{"compound": "neutral Ni atom interacting with a neutral Pb atom in vacuum", "system": "sign convention: + for a positive Pb end, state: lowest found", "method": "scalar-relativistic r2SCAN", "electric dipole moment at an internuclear distance of 1.4 Å [D]": 0.80, "electric dipole moment at an internuclear distance of 1.5 Å [D]": 0.48, "electric dipole moment at an internuclear distance of 1.6 Å [D]": 0.30, "electric dipole moment at an internuclear distance of 1.8 Å [D]": 0.07, "electric dipole moment at an internuclear distance of 2 Å [D]": 0.06, "electric dipole moment at an internuclear distance of 2.2 Å [D]": 0.08}
{"compound": "gaseous TaHF4", "system": "name: tetrafluorohydridotantalum", "method": "ωB97M-V without VV10//ωB97X-D3(BJ)", "electric dipole moment [D]": 0.05}